DFT results

r²SCAN+rVV10 run on clean (10-10) face of AlN, reaction GeH4(g) → GeH3* + H* (dissociative adsorption; GeH3 goes to the N atom and H to the Al atom) at two bonded surface atoms (bare Al and bare N), 1.23 nm² cell finished: Ge-N distance at the transition state (a bond that the reaction forms) = 2.36 Å, H-Al distance at the transition state (a bond that the reaction forms) = 1.75 Å, Ge-H distance at the transition state (a bond that the reaction breaks) = 1.71 Å, lower bound on the transition state's imaginary frequency = 163 cm-1